Rb2TiBrCl5 in I4mm, +1.5% uniaxial strain along [110]
functional: HSE06 hybrid DFT
calculated band-gap energy: 3.14 eV

monoclinic Mg4 Ni1 O5 in #12, FM configuration
functional: r2SCAN meta-GGA
net magnetic moment μ: 0.20 Bohr magnetons per atom

orthorhombic Co2 Ge3 Hf3 Mo1 in #38
functional: r2SCAN meta-GGA
compression modulus: 182 GPa

Ta2NiMo6 in C2/m
functional: EAM (force field)
lowest ω_opt(Γ) (< 0 if imaginary): 113.5 cm-1